r2SCAN predicts that Mn_Hf in monoclinic HfO2 (space group P21/c) (spin magnetic moments of 4 and 3 μB in charge states +1 and 0, respectively) (remark: the spin is unsure; one charge would lose its carrier to a band; the host also self-traps holes; from an extrapolated curve; such barriers missed their lab check, and real ones can be far lower) has a hole capture barrier Eb (classical, CCD, initial charge state q = 0) of 0.20 eV and a Marcus barrier for valence-band hole capture by the 0 charge state of 0.22 eV.